First-principles data

With r2SCAN+rVV10, we obtain for a-In₀.₇₃Ga₀.₂₇O₁.₅ (remark: a learned potential made the glass) a density of 6.431 g/cm³, a Young's modulus of 102 GPa, a mean coordination of the cations of 5.28, a mean bond length of 2.089 Å and a formation energy of -1.83 eV/atom.

With r2SCAN+rVV10, we obtain for a-Zr₀.₅₆Al₀.₄₄OxNy (N/(N+O) = 0.44) (remark: a learned potential made the glass) a density of 4.631 g/cm³, a Young's modulus of 147 GPa, a mean coordination of the cations of 5.15, a mean bond length of 2.045 Å and a formation energy of -2.55 eV/atom.

Calculations on amorphous B₃₈W₆₂ alloy with DFT-r2SCAN (remark: a learned potential made the glass) yield a density of 15.94 g/cm³, a mean coordination of 11.4, a mean bond length of 2.596 Å and a formation energy of 0.0321 eV/atom.

With r2SCAN+rVV10, we obtain for a-Ge₃₆P₇S₆Se₅₁ (remark: a learned potential made the glass) a density of 4.200 g/cm³, a Young's modulus of 22.4 GPa, a mean coordination of 2.76, a mean bond length of 2.378 Å and a formation energy of -0.153 eV/atom.

With r2SCAN+rVV10, we obtain for a-Ta₂O₅-HfO₂-ZrO₂-TiO₂ (26.8 mol% ZrO₂, 24.4 mol% TiO₂ and 22 mol% Ta₂O₅, balance HfO₂) (remark: a learned potential made the glass) a density of 7.009 g/cm³, a Young's modulus of 119 GPa, a mean coordination of the cations of 5.97, a mean bond length of 2.035 Å and a formation energy of -3.36 eV/atom.

With r2SCAN+rVV10, we obtain for amorphous Al₂O₃-doped SiO₂ (19.8 mol% Al₂O₃) (remark: a learned potential made the glass) a density of 2.305 g/cm³, a Young's modulus of 81.2 GPa, a mean coordination of the cations of 4.04, a mean bond length of 1.667 Å and a formation energy of -3.00 eV/atom.

Calculations on amorphous Si57Al37B6 oxide with r2SCAN+rVV10 (remark: a learned potential made the glass) yield a density of 2.449 g/cm³, a Young's modulus of 77.2 GPa, a mean coordination of the cations of 4.03, a mean bond length of 1.672 Å and a formation energy of -2.99 eV/atom.

With a learned potential, we obtain for a-Si₀.₅₂Al₀.₂₅La₀.₂₃OxNy (N/(N+O) = 0.1) a density of 3.559 g/cm³, a number density of 71.91 atoms/nm³ and a mean coordination of the cations of 4.756.

Calculations on a-Si₀.₈₄Ba₀.₀₆Al₀.₀₅B₀.₀₅OxNy (N/(N+O) = 0.22) with r2SCAN+rVV10 (remark: a learned potential made the glass) yield a density of 2.644 g/cm³, a Young's modulus of 80.4 GPa, a mean coordination of the cations of 4.13, a mean bond length of 1.790 Å and a formation energy of -2.49 eV/atom.

With r2SCAN+rVV10, we obtain for a-Ge₁₁S₂₅Sb₃₃Te₃₁ (remark: a learned potential made the glass) a density of 5.130 g/cm³, a Young's modulus of 23.4 GPa, a mean coordination of 2.68, a mean bond length of 2.686 Å and a formation energy of -0.0778 eV/atom.

Calculations on a-As₁₆Ge₄₇Se₃₇ with r2SCAN+rVV10 (remark: a learned potential made the glass) yield a density of 4.817 g/cm³, a Young's modulus of 37.0 GPa, a mean coordination of 3.11, a mean bond length of 2.461 Å and a formation energy of -0.0578 eV/atom.

With r2SCAN+rVV10, we obtain for a-GeO₂-ZnO-Ga₂O₃ (42.1 mol% ZnO and 5.3 mol% Ga₂O₃, balance GeO₂) (remark: a learned potential made the glass) a density of 4.883 g/cm³, a Young's modulus of 78.6 GPa, a mean coordination of the cations of 4.46, a mean bond length of 1.880 Å and a formation energy of -1.72 eV/atom.